DFT results

We ran hybrid DFT (HSE06) on a vacancy of O next to a vacancy of O in HfZrO4 (Pc) (on the O site with 2 Hf + 1 Zr neighbours at a mean 2.11 Å and the O site with 2 Hf + 2 Zr neighbours at a mean 2.19 Å, net spin 0 μB at charge +2 and 1 μB at charge +1) (remark: the host also self-traps holes; such values missed their lab check) and found that its emission linewidth at 0 K for hole capture by the +1 charge state is 0.48 eV.

We ran HISS on Ta on Ti's site in rutile TiO2 (P42/mnm) (net spin 0 μB at charge +1 and 1 μB at charge 0) (remark: depends on the cell's size; the host also self-traps holes; such values missed their lab check) and found that its emission linewidth at 0 K for hole capture by the 0 charge state is 0.65 eV.